First-principles data

IrRh2P3I5Cl (Cm); r2SCAN+D3(BJ); density ρ: 6.463 g/cm³; average nearest-neighbour interatomic distance: 2.447 angstrom; cell parameter a: 6.387 angstrom; cell length b: 11.07 angstrom; lattice parameter c: 8.440 angstrom; lattice parameter β (conventional cell): 90.10 °